Within PBEsol ΔSCF on r²SCAN+rVV10 geometries, a Hf atom (in C13H17HfO; bonded to O and 10 C, and to O of the surface) of the adsorbed product of the step O-H* + Hf(MeCp)2Me(OMe) → O-Hf(MeCp)2(OMe)* + CH4 on hydroxylated m-HfO₂(1̄11) slab with 2.3 singly coordinated and 2.3 bridge-bonded OH groups per nm² of surface (0.76 nm⁻² coverage) (remark: its lab check passed, but had no case like this; its calibration, in a metal, may not carry over; the product may have lower forms; less sure for a transition metal in a compound) is found to have a Hf 4f7/2 core-level binding energy (CLBE, from the surface's pre-adsorption vacuum level, aligned to one measured peak) of 21.12 eV.